Formula	Space group	Functional	Heat of formation [eV/atom]
AgCuGa₄	P4/mmm	r2SCAN	-0.02